First-principles data

| crystal | space group | theory | r2SCAN electronic dielectric constant |
|---|---|---|---|
| Se₄SiZn₂ | I4̄2m, No. 121 | DFT-r2SCAN | 6.12 |
| CdCu₂SSiTe₃ | Cm, No. 8 | DFT-r2SCAN | 9.79 |
| NiP₄Si₃ | I4̄2m, No. 121 | DFT-r2SCAN | 16.02 |
| K₃O₈Ta | I4̄2m, No. 121 | DFT-r2SCAN | 2.60 |
| BaSi4O9 | P321 | DFT-r2SCAN | 2.86 |
| Mg3Ta6O11 | P-3m1 | DFT-r2SCAN | 6.29 |
| Br₃InSn | R3c, No. 161 | DFT-r2SCAN | 5.23 |
| MgN₂Zr | I4₁/amd, No. 141 | DFT-r2SCAN | 7.97 |
| AgMg2InTe4 | I-42m | DFT-r2SCAN | 6.67 |
| Y2ZrO5 | Pnma | DFT-r2SCAN | 4.67 |
| SiSeS | P21/c | DFT-r2SCAN | 4.85 |
| Cu₃O₁₉Ta₇ | P6₃/m, No. 176 | DFT-r2SCAN | 6.06 |
| LaN₃V | P1, No. 1 | DFT-r2SCAN | 10.38 |
| Cl₄CuIn | P4̄2c, No. 112 | DFT-r2SCAN | 3.53 |
| O₅Sc₂Ti | Cmcm, No. 63 | DFT-r2SCAN | 4.44 |
| Al2Sn4O10(O2) | P-1 | DFT-r2SCAN | 3.30 |
| AlCsF₄ | P6̄2m, No. 189 | DFT-r2SCAN | 2.11 |
| AlF₄Rb | P4/mbm, No. 127 | DFT-r2SCAN | 2.04 |
| O₃TmY | C2, No. 5 | DFT-r2SCAN | 3.74 |
| SrIn2P2 | P63/mmc | DFT-r2SCAN | 9.96 |
| AlCaFO₄Si | C2/c, No. 15 | DFT-r2SCAN | 2.78 |
| Ga₂GeMgN₄ | I4̄2m, No. 121 | DFT-r2SCAN | 5.11 |
| O₁₆Sr₂Zr₇ | R3̄, No. 148 | DFT-r2SCAN | 4.47 |
| Cu₄HfTe₄ | P4̄3m, No. 215 | DFT-r2SCAN | 9.54 |